First-principles data

compound; space group; theory; result
CaPd2PtB; P4/mmm; r²SCAN; "mean Bader basin volume (Ca) 12.1 Å³; mean Bader basin volume (Pd) 18.8 Å³; mean Bader basin volume (Pt) 21.9 Å³; mean Bader basin volume (B) 6.7 Å³"
RhIr5; Cmmm; r²SCAN; "mean Bader basin volume (Rh) 12.8 Å³; mean Bader basin volume (Ir) 14.4 Å³"
Ti4NbAl3; P4/mmm; r²SCAN; "mean Bader basin volume (Ti) 12.7 Å³; mean Bader basin volume (Nb) 21.7 Å³; mean Bader basin volume (Al) 19.5 Å³"
ZrSnSe4; Cmc21; r2SCAN+rVV10; "mean Bader basin volume (Zr) 13.5 Å³; mean Bader basin volume (Sn) 22.1 Å³; mean Bader basin volume (Se) 30.9 Å³"
Cu3CrF8; C2; r2SCAN+U; "mean Bader basin volume (Cu) 10.9 Å³; mean Bader basin volume (Cr) 7.4 Å³; mean Bader basin volume (F) 14.3 Å³"
Hf4PdZn3; P4/mmm; r²SCAN; "mean Bader basin volume (Hf) 16.1 Å³; mean Bader basin volume (Pd) 21.9 Å³; mean Bader basin volume (Zn) 18.7 Å³"
Ni4Cu3Si; I4/mmm; r²SCAN; "mean Bader basin volume (Ni) 10.9 Å³; mean Bader basin volume (Cu) 10.6 Å³; mean Bader basin volume (Si) 10.8 Å³"
CsAgCl4; C2/c; r2SCAN+rVV10; "mean Bader basin volume (Cs) 36.0 Å³; mean Bader basin volume (Ag) 16.5 Å³; mean Bader basin volume (Cl) 30.7 Å³"
SrAgScSe2S; Cmcm; r²SCAN; "mean Bader basin volume (Ag) 18.9 Å³; mean Bader basin volume (Sr) 19.1 Å³; mean Bader basin volume (Sc) 11.1 Å³; mean Bader basin volume (Se) 31.9 Å³; mean Bader basin volume (S) 25.6 Å³"
Co2NbGa; Fm-3m; r²SCAN; "mean Bader basin volume (Co) 12.9 Å³; mean Bader basin volume (Nb) 13.1 Å³; mean Bader basin volume (Ga) 13.0 Å³"
CsRbHBr3; Cmcm; r2SCAN+rVV10; "mean Bader basin volume (Cs) 40.5 Å³; mean Bader basin volume (Rb) 30.0 Å³; mean Bader basin volume (H) 3.9 Å³; mean Bader basin volume (Br) 46.5 Å³"
Cs2OSeCl4; Cmcm; r2SCAN+rVV10; "mean Bader basin volume (Cs) 36.7 Å³; mean Bader basin volume (O) 19.4 Å³; mean Bader basin volume (Se) 15.5 Å³; mean Bader basin volume (Cl) 32.3 Å³"
NaAsTeO6; P-31c; r²SCAN; "mean Bader basin volume (Na) 8.6 Å³; mean Bader basin volume (As) 6.0 Å³; mean Bader basin volume (Te) 8.7 Å³; mean Bader basin volume (O) 14.7 Å³"
delafossite PdCrO2; -; r2SCAN+U; "mean Bader basin volume (Pd) 16.9 Å³; mean Bader basin volume (Cr) 7.4 Å³; mean Bader basin volume (O) 10.3 Å³"
Ba2InF8; C2/m; r²SCAN; "mean Bader basin volume (Ba) 22.9 Å³; mean Bader basin volume (In) 11.0 Å³; mean Bader basin volume (F) 13.8 Å³"
Mn5Rh6Zn; Immm; r²SCAN; "mean Bader basin volume (Mn) 10.3 Å³; mean Bader basin volume (Rh) 17.2 Å³; mean Bader basin volume (Zn) 11.0 Å³"
NiCu5Au4; P4/mmm; r²SCAN; "mean Bader basin volume (Ni) 11.5 Å³; mean Bader basin volume (Cu) 11.0 Å³; mean Bader basin volume (Au) 17.8 Å³"
Na2HTeSO5F3; P21/c; r²SCAN; "mean Bader basin volume (Na) 8.8 Å³; mean Bader basin volume (H) 1.4 Å³; mean Bader basin volume (Te) 15.6 Å³; mean Bader basin volume (S) 3.5 Å³; mean Bader basin volume (O) 16.1 Å³; mean Bader basin volume (F) 14.9 Å³"
Ni3Cr10O18; P-3; r2SCAN+U; "mean Bader basin volume (Ni) 8.4 Å³; mean Bader basin volume (Cr) 7.6 Å³; mean Bader basin volume (O) 11.0 Å³"
Ti5InBi2; I4/mcm; r²SCAN; "mean Bader basin volume (Ti) 13.8 Å³; mean Bader basin volume (In) 25.8 Å³; mean Bader basin volume (Bi) 30.4 Å³"
HfTiGe; P-62m; r²SCAN; "mean Bader basin volume (Hf) 16.7 Å³; mean Bader basin volume (Ti) 12.3 Å³; mean Bader basin volume (Ge) 23.9 Å³"
La3ZnAlS7; P63; r²SCAN; "mean Bader basin volume (La) 20.9 Å³; mean Bader basin volume (Zn) 13.0 Å³; mean Bader basin volume (Al) 5.0 Å³; mean Bader basin volume (S) 28.4 Å³"
Tl2CoGeO6; R3; r2SCAN+U; "mean Bader basin volume (Tl) 15.4 Å³; mean Bader basin volume (Co) 9.0 Å³; mean Bader basin volume (Ge) 6.2 Å³; mean Bader basin volume (O) 11.4 Å³"
CsInP; C2/m; r2SCAN+rVV10; "mean Bader basin volume (Cs) 38.2 Å³; mean Bader basin volume (In) 25.4 Å³; mean Bader basin volume (P) 33.6 Å³"